First-principles data

hexagonal CeHS [P6₃/mmc, #194] by HSE06 => calculated smallest direct gap 2.06 eV
trigonal Sr₄Ru₂O₉ [P321, #150] by r2SCAN => modulus of rigidity (G) 48.1 GPa, modulus of elasticity 123 GPa, Poisson ratio (ν) 0.28, crystallographic density Dx 5.30 g/cm3, hydrostatic bulk modulus 94.0 GPa, universal anisotropy index (5G_V/GR + KV/KR − 6) 0.08
Ra3Y2O5Cl2 [I4/mmm] by r2SCAN => yttrium electric field gradient (Vzz) 11.8 ×10²¹ V/m², asymmetry parameter η of the Y EFG tensor 0.00, chlorine electric field gradient (Vzz) 1.36 ×10²¹ V/m², asymmetry parameter η of the Cl EFG tensor 0.00, size of the Cl NMR quadrupolar coupling CQ 2.69 MHz, position of the highest-frequency peak in the chlorine NQR spectrum 1.34 MHz
Rb2Li2P2S6 [C2/m] by r2SCAN+rVV10 shifted to the HSE06 gap => static index of refraction (electronic only) 2.00, optical dielectric constant 4.01, refractive index at a wavelength of 589 nm 2.07, double refraction at long wavelengths 0.111, birefringence Δn at 589 nm 0.120, νd 21